Calculated properties

Ba3SnTe4 [Pm-3m] | r2SCAN meta-GGA | hole eff. mass (directional harmonic avg.) 0.160 m_e
KAlSnO4 [I-4] | DFT (PBEsol) (remark: doubtful) | hole eff. mass (directional harmonic avg.) 4.471 m_e
MgSe6Zn5 [Pmm2] | DFT (PBEsol) | hole eff. mass (directional harmonic avg.) 0.258 m_e | VRH shear modulus G 25.43 GPa | aggregate Young's modulus Y (VRH) 67.07 GPa | Poisson's ratio (Voigt–Reuss–Hill average) 0.319 | longitudinal wave speed cL in a polycrystal 4.382 km s⁻¹
GePt3Si2Zr3 [Imm2] | WC | hole eff. mass (directional harmonic avg.) 0.459 m_e